Calculations on a Ga atom (neighbours O at 1.83, 1.85 and 1.90 Å; H at 1.58 Å; nearest metal Ga at 3.09 Å; 1.58 Å from the defect) at an O vacancy holding one H (charge +1; as H on metal; the missing O was bonded to 1 In and 3 Ga; nearest metals Ga at 2.0 Å, Ga at 2.3 Å, Ga at 2.4 Å, In at 2.5 Å and Ga at 3.7 Å) in InGaZnO₄ (amorphous) with LAK on r2SCAN geometries (remark: such values missed their lab check; a learned potential made the glass; the sign means little, as η is near 1) yield a ⁷¹Ga quadrupole coupling C_Q (eQV_zz/h) of -14.5 MHz and an asymmetry parameter of the nuclear quadrupole interaction of 0.97.